Computed values

Within DFT-LDA, the Ge_P defect (next to 1 Al and 3 Ga) in rhombohedral Al3Ga2N3P2 (space group R3m) (1 in 8) (remark: doubtful: it includes the strain energy of another functional's geometry) is found to have a substitution energy of 1.3 eV.
Within HSE06 hybrid DFT, Cd substituting for Ga (site 1 of 3) in Ga3AlP2Sb2 (space group R3m) (1 in 12) is found to have a substitution energy of 0.6 eV.